Q: What does DFT (r2SCAN) give for AlPd<sub>2</sub> (space group Pnma)?
A: The B<sub>0</sub> is 175 GPa.

Q: What does DFT-PBEsol give for the (10-17) surface plane of Cu<sub>4</sub>BaAs<sub>2</sub> (space group R-3m)?
A: The γ<sub>surf</sub> is 0.85 J m⁻².

Task: estimate the r2SCAN+rVV10 result for the (11-20) surface of Ge3TeSe2 (space group P3m1) (remark: a learned potential puts a cut that couldn't be used 0.07 J/m² lower).
Answer: electron affinity E<sub>ea</sub> calculated with a semilocal XC functional 4.19 eV and ionisation potential from a semi-local functional 4.69 eV

Task: estimate the r2SCAN+U+rVV10 result for MnCs<sub>2</sub>Cl<sub>6</sub> (space group Fm-3m).
Answer: net magnetization 0.00 Bohr magnetons per atom

Q: What does RPBE give for the (131) surface plane of Sn<sub>2</sub>PdLa (space group Cmcm)?
A: The RPBE-calculated hydrogen adsorption energy ΔE_H* is 0.12 eV.

Task: estimate the hybrid DFT (HSE06) result for Ba4Au7GaF32 (space group P1).
Answer: calculated bandgap energy 4.57 eV

Q: What does hybrid DFT (HSE06) give for HfSe<sub>2</sub>I<sub>2</sub> (space group C2/m)?
A: The cell volume per atom is 37.5 Å3/atom.

Task: estimate the r2SCAN+U result for NbTiSbO<sub>6</sub> (space group P-1).
Answer: D<sub>calc</sub> 5.36 g/cm^3 and formation energy ΔE<sub>cp</sub> relative to the most competing phases 6 meV per atom

Q: What does DFT (r2SCAN) give for the (010) surface of ScInS3 (space group Cmc21)?
A: The ionization energy is 6.75 eV.

Task: estimate the r2SCAN+rVV10 result for ordered Cs<sub>0.75</sub>K<sub>0.25</sub> (space group P6<sub>3</sub>/mmc).
Answer: mean E<sub>vac</sub> for a set of vacancies 0.37 eV

Task: estimate the the study of doping limits (r2SCAN+rVV10, against HSE06's band edges) result for SnCdRb<sub>2</sub>Te<sub>4</sub> (space group I-42m).
Answer: E<sub>C</sub> − E<sub>F</sub> at the n-type doping limit -0.31 eV

Task: estimate the r2SCAN+U (on a learned potential's structures, which DFT didn't relax again where its forces were small, with any size correction from that potential's own relaxations) result for V<sub>2</sub>MgO<sub>4</sub> (space group I4<sub>1</sub>/a).
Answer: E<sub>m</sub> (H_i, 3D) 0.399 eV

Q: What does DFT (r2SCAN) give for Ta24VW7 (space group Fmmm)?
A: The elastic shear modulus is 78 GPa and the Young's modulus is 208 GPa.

Q: What does r2SCANh give for Ta<sub>8</sub>Rh<sub>7</sub>GaSr<sub>16</sub>O<sub>48</sub> (space group I4/m)?
A: The calculated bandgap energy is 2.61 eV.

Task: estimate the hybrid DFT (HSE06) result for URbO<sub>3</sub>Br (space group P2<sub>1</sub>/m).
Answer: calculated bandgap energy 3.52 eV

Q: What does DFT (r2SCAN) give for the (010) surface plane of Pt<sub>2</sub>Pd<sub>3</sub>Sb (space group Cmmm)?
A: The WF is 4.56 eV.